DFT results

r²SCAN+rVV10 gives a short-circuited capacitor of tetragonal P4mm KNbO3(001) with Co-terminated CoAl(001) electrodes (16 cation planes thick, ending in NbO2 below and KO above, CsCl-type CoAl strained to fit the film, abrupt single-domain model, polarized toward the top interface, reached by spontaneous reversal from the opposite polarity, at the interface that the polarization points away from) (remark: not checked against measurements) a number of contacts from film O to electrode Co, normalized by interface area of 12.7 per nm², a shortest O(film)–Co(electrode) distance of 1.89 Å, a mean interfacial bond length between film O and electrode Co of 1.89 Å, a number of contacts from film Nb to electrode Co, normalized by interface area of 25.4 per nm², a shortest Nb(film)–Co(electrode) distance of 2.78 Å and a mean interfacial bond length between film Nb and electrode Co of 2.78 Å.